Calculated properties

| Compound | Space group | Case | Theory | Remark | Result |
|---|---|---|---|---|---|
| monoclinic HfO2 | P21/c | Mg on Hf's site next to Nb on Hf's site, charge -2, spin 1/2, about C1 symmetry, nucleus: O with 3 Hf at 2.15 to 2.25 Å and 1 Nb at 2.18 Å, 2.18 Å from the atom with the most spin | r2SCAN on HSE06 geometries | in a test radical the isotropic part was over 25% off the all-electron value | ¹⁷O isotropic hyperfine coupling constant -1.80 MHz; A_dip(¹⁷O) (A∥ = A_iso + 2A_dip) -3.91 MHz |
| α-aluminium oxide | R3̄c | complex of germanium on the aluminum site and calcium on the aluminum site (GeAl–CaAl), charge +2, spin 1, about C1 symmetry, nucleus: O with 4 Al at 1.88 to 2.15 Å and 1 O at 2.13 Å, 7.14 Å from the atom with the most spin | DD-PBE0 on HSE06 geometries | - | ¹⁷O isotropic hyperfine coupling constant -32.3 MHz; A_dip(¹⁷O) (A∥ = A_iso + 2A_dip) -41.1 MHz; CQ(¹⁷O) -8.67 MHz; ∫(ρ↑ − ρ↓) dV over the atom's Voronoi cell 0.497 electrons |
| monoclinic ZrO2 | P21/c | Ga on Zr's site, charge +2, spin 3/2, about C1 symmetry, nucleus: O with 2 Zr at 2.05 to 2.11 Å and 1 O at 2.30 Å, 3.07 Å from the atom with the most spin | r2SCAN on HSE06 geometries | a lower, rearranged state exists; in a test radical the isotropic part was over 25% off the all-electron value | ¹⁷O isotropic hyperfine coupling constant -26.6 MHz; A_dip(¹⁷O) (A∥ = A_iso + 2A_dip) -30.8 MHz |
| monoclinic gallia | - | silver on the gallium site (AgGa), charge +1, spin 1/2, on the Ga site with 6 O at a mean 2.00 Å, about C1 symmetry, nucleus: O with 3 Ga at 1.92 to 2.13 Å and 1 Ag at 2.04 Å, 2.7 Å from the atom with the most spin | r2SCAN on HSE06 geometries | in a test radical the isotropic part was over 25% off the all-electron value | ¹⁷O isotropic hyperfine coupling constant -16.9 MHz; A_dip(¹⁷O) (A∥ = A_iso + 2A_dip) -7.34 MHz |
| periclase (magnesium monoxide) | - | complex of a magnesium vacancy defect and sodium on the magnesium site (VMg–NaMg), charge 0, spin 3/2, about Cs symmetry, nucleus: O with 5 Mg at 2.13 to 2.22 Å, 2.9 Å from the atom with the most spin | r2SCAN on HSE06 geometries | in a test radical the isotropic part was over 25% off the all-electron value | ¹⁷O isotropic hyperfine coupling constant -24.8 MHz; A_dip(¹⁷O) (A∥ = A_iso + 2A_dip) -29.3 MHz |
| antiferrodistortive strontium titanium oxide | - | manganese on the titanium site (MnTi), charge 0, spin 3/2, about C1 symmetry, nucleus: O with 1 Mn at 1.94 Å, 1 Ti at 1.94 Å and 3 Sr at 2.67 to 2.78 Å, 1.94 Å from the atom with the most spin | DD-PBE0 on HSE06 geometries | some of the distortion may be the host's own; its structure isn't quite that of the measured centre | ¹⁷O isotropic hyperfine coupling constant 0.51 MHz; A_dip(¹⁷O) (A∥ = A_iso + 2A_dip) 2.13 MHz; CQ(¹⁷O) -3.84 MHz; ∫(ρ↑ − ρ↓) dV over the atom's Voronoi cell 0.015 electrons |
| hafnium zirconate | Pc | complex of tantalum on the hafnium site and strontium on the hafnium site (TaHf–SrHf), polar orthorhombic phase, Hf and Zr in alternate (001) planes, charge -2, spin 1/2, about C1 symmetry, nucleus: O with 1 Ta at 2.02 Å, 2 Zr at 2.09 to 2.19 Å and 1 Sr at 2.48 Å, 2.02 Å from the atom with the most spin | r2SCAN on HSE06 geometries | in a test radical the isotropic part was over 25% off the all-electron value | ¹⁷O isotropic hyperfine coupling constant 0.65 MHz; A_dip(¹⁷O) (A∥ = A_iso + 2A_dip) -2.07 MHz |
| alpha-quartz silicon(IV) oxide | - | complex of hafnium on the silicon site and fluorine on the oxygen site (HfSi–FO), charge 0, spin 1/2, about C1 symmetry, nucleus: O with 1 Si at 1.60 Å and 1 Hf at 1.91 Å, 4.58 Å from the atom with the most spin | PBEsol on HSE06 geometries | this charge is never the stable one | ¹⁷O isotropic hyperfine coupling constant -17.3 MHz; A_dip(¹⁷O) (A∥ = A_iso + 2A_dip) -3.55 MHz; CQ(¹⁷O) -2.72 MHz; ∫(ρ↑ − ρ↓) dV over the atom's Voronoi cell 0.022 electrons |